First-principles data

* gaseous Al(CH3CH(CH2)CH3)2(acac), 10 Pa in 100 Pa of N2, acac: acetylacetonate: unimolecular rate theory on ωB97M(2)//PBE0-D3(BJ) (remark: the same calculation in ωB97M-V missed its lab check on main-group rates) log10 of the total one-step unimolecular decomposition rate in s⁻¹ (100 °C) -15.7, log10 of the total one-step unimolecular decomposition rate in s⁻¹ (200 °C) -9.5, log10 of the total one-step unimolecular decomposition rate in s⁻¹ (300 °C) -5.4, log10 of the total one-step unimolecular decomposition rate in s⁻¹ (400 °C) -2.5, temperature at which the total one-step unimolecular decomposition rate reaches 0.01 s⁻¹ 420 °C